{"formula": "mercury telluride", "sg": "P3221", "observed": "HgTe (F-43m): density = 8.2 g/cm³ (300 K)", "xc": "PBEsol", "unit-cell edge length a [Å]": 4.507, "unit-cell parameter c [Å]": 10.17, "D_calc [g/cm^3]": 9.142, "⟨dNN⟩ [Å]": 2.743, "shortest interatomic distance involving Hg [Å]": 2.743}
{"formula": "As2Ga3P", "sg": "P3m1", "xc": "PBEsol", "unit-cell edge length a [Å]": 3.950, "unit-cell parameter c [Å]": 19.34, "D_calc [g/cm^3]": 4.957, "⟨dNN⟩ [Å]": 2.400}
{"formula": "MoPTi", "sg": "Pmn21", "xc": "PBEsol", "unit-cell edge length a [Å]": 3.300, "b-axis length [Å]": 6.507, "unit-cell parameter c [Å]": 7.817, "D_calc [g/cm^3]": 6.917, "⟨dNN⟩ [Å]": 2.435, "shortest Ti nearest-neighbour distance [Å]": 2.400}
{"formula": "HfSTe", "case": "2D sheet", "xc": "PBE", "unit-cell edge length a [Å]": 3.800, "⟨dNN⟩ [Å]": 2.665, "out-of-plane distance between the outermost atoms [Å]": 3.194, "shortest Te nearest-neighbour distance [Å]": 2.905, "largest Te–ligand distance in the first coordination shell [Å]": 2.905}